Simulation summary

Calculations on a neutral Mo-on-Si antisite (site 3 of 3) in MoCo3Si5 (space group I-4m2) (36-atom cell, from the pure elements) with SevenNet-l3i5 (machine-learned potential) yield a formation energy E_f of 0.93 eV.
Calculations on neutral V_Ag (14-fold site) in AlAg4Sc5 (space group P4/mmm, no. 123) (relative to the pure elements, supercell of 40 atoms) with r²SCAN+D3(BJ) (remark: doubtful: it includes the strain energy of another functional's geometry) yield a formation energy E_f of 1.68 eV.
With DFT-r2SCAN, we obtain for neutral Vac_Mo in FeMoV2 (space group P4/mmm, no. 123) (relative to the pure elements, supercell of 32 atoms) a formation energy E_f of 2.56 eV.
Calculations on neutral V_Ta in Zn2Cu3Ta (space group P4/mmm, no. 123) (relative to the pure elements, supercell of 24 atoms) with DFT-r2SCAN (remark: doubtful) yield a formation energy E_f of 2.53 eV.
With DFT-PBEsol, we obtain for neutral H_i in ordered In0.75Al0.25Sb (space group P-1, no. 2) (relative to the pure elements, supercell of 32 atoms) a formation energy E_f of 0.69 eV.
With r²SCAN+D3(BJ), we obtain for neutral Cs_K in CuKCs4O2Se (space group P4/mmm, no. 123) (relative to the pure elements, supercell of 36 atoms) a formation energy E_f of 0.05 eV.
Calculations on neutral V_In in InZnPd2 (space group P4/mmm, no. 123) (relative to the pure elements, supercell of 32 atoms) with DFT-HSE06 (remark: doubtful: it includes the strain energy of another functional's geometry) yield a formation energy E_f of 1.31 eV.
Calculations on a neutral S vacancy (next to 4 Pb and 2 Sn) in PbCdSn2S4 (space group Pm) (32-atom cell, from the pure elements) with PET-MAD-S 1.6 (machine-learned potential) (remark: doubtful: it includes the strain energy of another functional's geometry) yield a formation energy E_f of 2.24 eV.
With r²SCAN+SOC, we obtain for neutral H_i in Ta3MgB8 (space group P6/mmm, no. 191) (relative to the pure elements, supercell of 48 atoms) a formation energy E_f of 1.00 eV.
With DFT-PBEsol, we obtain for neutral V_In (site 2 of 4) in Al3In4P6As (space group R3m, no. 160) (relative to the pure elements, supercell of 42 atoms) a formation energy E_f of 4.04 eV.
With MS-B86bl, we obtain for neutral H_i in In3Pd2PtY3 (space group P31m, no. 157) (relative to the pure elements, supercell of 27 atoms) (remark: doubtful: it includes the strain energy of another functional's geometry) a formation energy E_f of -0.32 eV.
With MACE-MPA-0 (machine-learned potential), we obtain for neutral V_Sr (site 2 of 2) in SnCaSr2Te4 (space group P2/m, no. 10) (relative to the pure elements, supercell of 32 atoms) a formation energy E_f of 3.92 eV.
Calculations on neutral Sc_Y in Ir5Sc4Y (space group P4/mmm, no. 123) (relative to the pure elements, supercell of 40 atoms) with PET-OMAD-S (machine-learned potential) yield a formation energy E_f of -0.41 eV.
Calculations on neutral O_i in Al4GaIn3Sb8 (space group Pm, no. 6) (relative to the pure elements, supercell of 32 atoms) with DFT (LDA) (remark: doubtful: it includes the strain energy of another functional's geometry) yield a formation energy E_f of -2.43 eV.
With DFT-HSE06, we obtain for a neutral H interstitial in Mg14GaSn (space group Amm2) (32-atom cell, from the pure elements) (remark: doubtful: it includes the strain energy of another functional's geometry) a formation energy E_f of 0.38 eV.
Calculations on a neutral Ta-on-Rh antisite in Ta3V3Rh2 (space group R32) (32-atom cell, from the pure elements) with rev-vdW-DF2 (remark: doubtful: it includes the strain energy of another functional's geometry) yield a formation energy E_f of 1.62 eV.